Q: What does r²SCAN on HSE06 geometries give for Mg on Si's site in diamond cubic Si (Fd-3m) (charge +1, spin 3/2, about Td symmetry, nucleus: Si with 4 Si at 2.35 to 2.36 Å, 5.93 Å from the atom with the most spin, mean of 12 alike) (remark: a mean over unlike nuclei or directions)?
A: The net spin on the atom (in its Voronoi cell) is 0.035 electrons.

Task: estimate the r²SCAN on HSE06 geometries result for N on C's site next to P on C's site in 4H-SiC (P63mc) (4H polytype, charge +1, spin 1/2, on the hexagonal site of C and the hexagonal site of C, about C1 symmetry, nucleus: C with 4 Si at 1.85 to 1.89 Å, 1.85 Å from the atom with the most spin) (remark: sensitive to the k-mesh).
Answer: net spin on the atom (in its Voronoi cell) 0.039 electrons

Q: What does DD-PBE0 on HSE06 geometries give for the Hf_i defect in monoclinic HfO2 (charge +1, spin 1/2, about C1 symmetry, nucleus: Hf with 7 O at 2.04 to 2.25 Å, 5.26 Å from the atom with the most spin)?
A: The net spin on the atom (in its Voronoi cell) is 0.006 electrons.